DFT results

compound, space group, system, method, remark, highest zone-center phonon [cm⁻¹]
tetragonal HfPtO4, "I41md, #109", -, DFT (PBEsol), without LO-TO splitting, 779
tetragonal Rb2TeO4, "I4/mmm, #139", -, SevenNet-0 (machine-learned potential), without LO-TO splitting, 656
Cs6OSe2, P-3m1, -, MACE-MPA-0 (machine-learned potential), without LO-TO splitting, 210
orthorhombic Fe3Se2, "Cmcm, #63", -, PET-OMat-S (machine-learned potential), without LO-TO splitting, 236
wurtzite AlP, P63mc, -2.25% biaxial strain in the (0001) plane, DFT (LDA), without LO-TO splitting, 456
cubic Nb3Pd, "Pm-3n, #223", -, HISS, without LO-TO splitting, 314
orthorhombic MgYNO, "Pca21, #29", -, SevenNet-0 (machine-learned potential), without LO-TO splitting, 551
tetragonal Mo2NbGe2, "P4/mbm, #127", -, SevenNet-l3i5 (machine-learned potential), without LO-TO splitting, 240
tetragonal Cr3Pt5, "P4/mmm, #123", -, PET-OMat-S (machine-learned potential), doubtful: it relaxed to a cell whose proportions differ from the given one's by over 8%; without LO-TO splitting, 277
GdPdSn, P-62m, -, DFT (PBEsol), without LO-TO splitting, 186
orthorhombic La3Pb7, "Cmmm, #65", -, PET-OMat-S (machine-learned potential), without LO-TO splitting, 120
cubic MgPdNiIn, "F-43m, #216", -, DFT (PBEsol), without LO-TO splitting, 267
GdLu5N6, C2/m, -, DFT (PBEsol), without LO-TO splitting, 578
Pb3MgS4, Pmm2, -, PET-OMat-S (machine-learned potential), without LO-TO splitting, 276
Cd3Hg2SSe4, R3m, -, MACE-MPA-0 (machine-learned potential), without LO-TO splitting, 247
tetragonal TaGeSb, "P4/nmm, #129", -, PET-OMat-S (machine-learned potential), without LO-TO splitting, 212